HSE12 gives Ti6AgAu [Pm-3, #200] (1/1 superlattice) a theoretical bandgap energy of 0.00 eV. HSE06 predicts that Zr3AlC [Pm-3m] has a theoretical bandgap energy of 0.00 eV.